With r2SCAN, we obtain for a Ga dangling bond (backed by three N) with Si in place of the Ga near the interface of SiO2 on the polar faces of GaN (0.7 Å inside GaN from interface 1, SiO2/GaN on the (0001) Ga face) (remark: one site in one model; shallow levels aren't counted) an energetically favoured charge state with E_F at the top of the GaN valence band of 2 e and a charge state with the lowest formation energy for E_F at the CBM of GaN of 0.00 e.
Calculations on interstitial H near the Al2O3/GaN(0001) interface (interface 2: amorphous Al2O3 on the (000-1) N-terminated face of GaN, site 4.6 Å into the Al2O3, bonded to 1 O at q = +1, to 1 Al at q = -1) with HISS (remark: one site in one model; shallow levels aren't counted; its depth differs with its charge) yield an energetically favoured charge state with E_F at the top of the GaN valence band of 1 e and a charge state with the lowest formation energy for E_F at the CBM of GaN of -1 e.